First-principles data

## ZrBr$_{2}$Cl$_{2}$ (P2), superlattice, 2/2 stacking
PBE+D3(BJ) results
remark: doubtful
effective mass of electrons: 3.08 mₑ

## SnS$_{2}$, freestanding sheet, bilayer, 0° twist, S over deeper-lying S
DFT (LDA) results
valence band maximum below the vacuum level: 6.77 eV

## ordered Hg$_{0.5}$Zn$_{0.5}$Te$_{0.25}$S$_{0.25}$Se$_{0.5}$ (P3m1), 3/3 superlattice
Stillinger-Weber (force field) results
B$_{0}$: 67 GPa

## TaWN (R-3m), superlattice, 4/4 stacking
PET-OMat-S (machine-learned potential) results
formation energy from the elements: -0.44 eV/atom

## RuPtNi$_{2}$Si$_{4}$ (Pm)
DFT-PBEsol results
mean density of states in a window of roughly ±0.4 eV centred on E$_{F}$: 0.317 states/eV per atom

## Sb2SeTe2, sheet
PBE+D3(BJ) results
a: 4.159 Å
average distance from each atom to its closest neighbor: 2.947 Å
thickness t measured between outermost atomic centres: 7.286 Å

## K$_{4}$Cl$_{2}$IBr (P2/c), superlattice, 2/2 stacking
DFT (LDA) results
density ρ: 2.818 g/cm³
average distance from each atom to its closest neighbor: 3.080 Å
a: 7.794 Å
unit-cell parameter b: 8.967 Å
cell length c: 7.763 Å
β (conventional cell): 109.4 °

## BaSrHfZrO$_{6}$ (P4mm), superlattice, 1/1 stacking
DFT-PBEsol results
density ρ: 6.879 g/cm³
average distance from each atom to its closest neighbor: 2.234 Å
a: 4.146 Å
cell length c: 8.293 Å
average nearest-neighbor distance around Hf (CN = 6): 2.072 Å
average nearest-neighbor distance around Zr (CN = 6): 2.074 Å

## CdCl$_{2}$, freestanding sheet
hybrid DFT (HSE06) results
electron affinity: 3.56 eV

## NaAgSe (P4/nmm), superlattice, 1/1 stacking
rSCAN results
theoretical band gap: 0.71 eV

## Cs2CdPbF6 (R-3m), 2 + 2 superlattice
PET-MAD-S 1.6 (machine-learned potential) results
B$_{0}$: 51 GPa

## ZrTaCN (P4/mmm)
LAK results
remark: doubtful: it includes the strain energy of another functional's geometry
formation energy from the elements: -1.14 eV/atom

## rutile TiO$_{2}$ (P4$_{2}$/mnm)
GW (G0W0 from PBE) results
theoretical band gap: 3.14 eV
experimental value: band gap 3.1 eV (rutile, nominal reported gap)

## ordered Hf$_{1.5}$Zr$_{1.5}$O (P312), superlattice, 2/2 stacking
DFT-PBEsol results
density ρ: 10.25 g/cm³
average distance from each atom to its closest neighbor: 2.230 Å
a: 5.545 Å
cell length c: 10.24 Å
average nearest-neighbor distance around Zr (CN = 2): 2.255 Å
average nearest-neighbor distance around Hf (CN = 2): 2.221 Å

## ordered Ti$_{0.5}$Zr$_{0.5}$N (C2/m)
DFT (r2SCAN) results
mean density of states in a window of roughly ±0.4 eV centred on E$_{F}$: 0.395 states/eV per atom

## BeFeNiSi (F-43m)
RPBE results
theoretical band gap: 0.00 eV

## Mo$_{2}$W$_{2}$SeTe$_{7}$ (Pm), superlattice, 1/1 stacking
rev-vdW-DF2 results
remark: doubtful
effective mass of electrons: 0.54 mₑ

## Ruddlesden–Popper Li$_{2}$SrNb$_{2}$O$_{7}$ (I4/mmm)
MS2 results
remark: doubtful: it includes the strain energy of another functional's geometry
formation energy from the elements: -2.74 eV/atom

## HfZrNb$_{2}$Se$_{8}$ (P2/m)
r²SCAN+D3(BJ) results
formation energy from the elements: -1.22 eV/atom

## CoCl$_{2}$, freestanding sheet, 2L, parallel, top-layer Cl over bottom-layer Co
rev-vdW-DF2 results
net spin moment: 1.00 Bohr magnetons per atom

## MnCoPtNi (P4/mmm)
PET-OMat-S (machine-learned potential) results
shear modulus (VRH average): 90.02 GPa
VRH Young's modulus: 228.7 GPa
elastic tensor component C$_{11}$: 250.0 GPa
elastic tensor component C$_{12}$: 138.0 GPa
elastic tensor component C$_{13}$: 127.5 GPa
elastic tensor component C$_{33}$: 213.0 GPa

## HfSTe, freestanding sheet, bilayer, 0° twist, S at the hollow site
PBE+D3(BJ) results
theoretical band gap: 0.00 eV

## PbGeC$_{2}$ (P6$_{3}$mc)
PBE+D3(BJ) results
volume: 15.4 Å3/atom

## ScTlSeS (P2/m), superlattice, 1/1 stacking
PET-OMat-S (machine-learned potential) results
shear modulus (VRH average): 26.33 GPa
VRH Young's modulus: 66.37 GPa
Poisson's ratio (Hill): 0.260
longitudinal wave speed c$_{L}$ in a polycrystal: 3.697 km s⁻¹
v$_{t}$ (polycrystal): 2.104 km s⁻¹
Debye temperature Θ$_{D}$ from the average sound velocity: 237.7 K

## MoSTe, freestanding sheet, bilayer, 0° twist, Te at the hollow site
DFT (LDA) results
interlayer binding energy of the bilayer: 0.365 J/m²

## NbVO$_{4}$ (Cmmm), superlattice, 1/1 stacking
DFT-PBE results
net spin moment: 0.30 Bohr magnetons per atom

## wurtzite AlAs
GW (G0W0 from PBE) results
theoretical band gap: 2.36 eV
experimental value: AlAs (F-43m): band gap 2.16 eV (approximate)

## Ge2P2Te, sheet, two layers, parallel, P over Ge
PBE+D3(BJ) results
mean density of states in a window of roughly ±0.2 eV centred on E$_{F}$: 0.385 states/eV per atom
interlayer binding energy of the bilayer: 0.515 J/m²

## HfZrS2Te2 (Pm)
DFT-PBEsol results
mean density of states in a window of roughly ±0.4 eV centred on E$_{F}$: 0.192 states/eV per atom

## CdBr$_{2}$, freestanding sheet
rev-vdW-DF2 results
valence band maximum below the vacuum level: 7.37 eV

## Hg2Zn2SeSTe2 (P3m1), 2 + 2 superlattice
DFT-PBEsol results
formation energy from the elements: -0.32 eV/atom

## AlGaP$_{2}$O$_{8}$ (C2), superlattice, 2/2 stacking
DFT (LDA) results
theoretical band gap: 4.90 eV